Computed values

Within RPBE//rev-vdW-DF2, the reaction cyclo[C(CH3)(O)CHCHCHCH]* → (MeCp)* + O* on Ru(0001) (remark: not checked against measurements) is found to have a ΔE_rxn (species adsorbed separately) of -1.21 eV.